Computed values

DFT (LDA) predicts that tetragonal Cd1 O2 Sn1 (space group I-42d) (cell parameters taken from CdZnO₂) has a mean density of states in a window of roughly ±0.2 eV centred on EF of 0.269 states/eV per atom.

hybrid DFT (HSE06) gives rhombohedral C1 Hf2 Sn1 (space group R3m) a mean density of states in a window of roughly ±0.2 eV centred on EF of 0.278 states/eV per atom and an average Fermi velocity of 7.955 10⁵ m/s.

HSE06+D3(BJ) predicts that Hf2TaSe4Te2 (space group P3m1) (-1% uniaxial strain along [1-100]) has a mean density of states in a window of roughly ±0.2 eV centred on EF of 0.301 states/eV per atom, a strain energy per atom of 0.705 meV per atom and a longitudinal stress in uniaxial tension (+) or compression (−) of -0.980 GPa.

DFT (r2SCAN) gives tetragonal Al3 Co1 Pt2 (space group P4/mmm) (uniaxially strained by +1.5% along [110], zero transverse strain) a mean density of states in a window of roughly ±0.2 eV centred on EF of 0.518 states/eV per atom, a strain energy per atom of 2.796 meV per atom and a longitudinal stress in uniaxial tension (+) or compression (−) of 4.362 GPa.